Computed values

When rhombohedral La$_{3}$Ru$_{2}$ [R-3c, No. 167] is calculated with MS1, the electronic DOS in a window of about ±0.4 eV centered on the Fermi energy is 0.622 states/eV per atom. When rhombohedral Au$_{3}$O$_{2}$ [R-3m, No. 166] is calculated with r²SCAN, the electronic DOS in a window of about ±0.4 eV centered on the Fermi energy is 0.410 states/eV per atom. We ran LDA on a (010)-oriented orthorhombic La$_{4}$GeP$_{2}$ surface [Cmcm, No. 63] (slab thickness = 13.7 Å) and found that its electronic DOS in a window of about ±0.2 eV centered on the Fermi energy is 0.706 states/eV per atom. We ran LDA on Sr3IrN3 [P63/m] and found that its electronic DOS in a window of about ±0.4 eV centered on the Fermi energy is 0.627 states/eV per atom.